First-principles data

[GGA-PBE] Bi1 Cd2 (P6/mmm): density = 8.906 g/cm³, mean distance to the nearest neighbour = 3.092 Å, lattice constant a = 5.052 Å, lattice constant c = 3.659 Å, mean distance from the Cd site to its 11 nearest neighbours = 3.339 Å
[GGA-PBE] N3 Ta2 W1 (P6̄2m): lowest optical phonon at the zone centre (negative if imaginary) = 144.7 cm⁻¹
[GGA-PBEsol] Al2 N5 Sc3 (R3̄m), biaxial ε∥ = +1.2%, (0001) plane: strain normal to the (0001) plane = -0.471 %
[r2SCAN meta-GGA] Cd1 Hg1 S1 Te1 (P3m1), +1.6% (0001) biaxial strain, out-of-plane dimension fixed: energy relative to the unstrained cell = 4.329 meV/atom, mean in-plane stress, positive in tension = 1.503 GPa
[DFT-LDA] germanium selenide (GeSe) (P6₃/mmc): elastic Debye temperature = 283.4 K
[GFN1-xTB (tight binding)] Mo1 Nb1 S4 (P6̄m2), biaxial ε∥ = +1%, (0001) plane: density of states at the Fermi level = 0.963 states/eV per atom, energy relative to the unstrained cell = 1.935 meV/atom, mean in-plane stress, positive in tension = 1.622 GPa
[GGA-PBE] Hf1 S1 Se1, ultrathin sheet, biaxial in-plane strain ε = +2.4%: calculated smallest direct gap = 1.758 eV
[PBE+D3(BJ)] H2 Li1 N1 (P4₂/ncm): energy relative to the I-4 structure = 23.04 meV/atom
[GGA-PBEsol] Ag5 Mn1 V1 (Cm), +1.12% [010]/[001] shear strain (remark: not the ground state): net magnetic moment = 0.94 μB/atom
[PBEsol+D3(BJ)] Mg2Zn3O5 (Cm) (remark: doubtful: it includes the strain energy of another functional's geometry): formation energy = -2.09 eV/atom
[r2SCAN meta-GGA] La1 O7 Sc1 Si2 (C2), biaxial ε∥ = +1.6%, (010) plane: longest distance from O to its first shell of neighbours = 1.685 Å, strain normal to the (010) plane = -1.675 %
[MACE-MPA-0 (machine-learned potential)] Cu3IBr2 (P-3m1): volume = 21.2 Å³/atom
[GGA-PBEsol] TiCo2Al (P4/mmm), -2.4% uniaxial strain along [001]: mean transverse strain = 0.696 %
[SevenNet-0 (machine-learned potential)] tin dioxide (SnO₂) (P3₂21): energy relative to the C2221 structure = -54.23 meV/atom
[GFN1-xTB (tight binding)] Al1 Ga5 P6 (Cm), -3% [010] uniaxial strain, lateral dimensions fixed: energy relative to the unstrained cell = 8.495 meV/atom, uniaxial stress, positive in tension = -4.200 GPa
[WC] InGa3PAs3 (Pmm2), +3% uniaxial strain along [010] (remark: doubtful: the gap is so narrow that the bands may be crossed or inverted): calculated smallest direct gap = 0.033 eV